Formula; Functional; Remark; Result
a-B0.5Si0.5O1.065N0.457; r2SCAN+rVV10; "a learned potential made the glass; the cells have voids"; "mean Born effective charge (BEC) on boron atoms 2.08 e; mean Born effective charge (BEC) on nitrogen atoms -1.92 e; mean Born effective charge (BEC) on oxygen atoms -1.67 e; mean Born effective charge (BEC) on silicon atoms 3.22 e"
a-(In2O3)0.29(ZnO)0.413(GeO2)0.297; r2SCAN+rVV10; a learned potential made the glass; "mean Born effective charge (BEC) on germanium atoms 3.35 e; mean Born effective charge (BEC) on indium atoms 3.24 e; mean Born effective charge (BEC) on oxygen atoms -2.01 e; mean Born effective charge (BEC) on zinc atoms 2.15 e"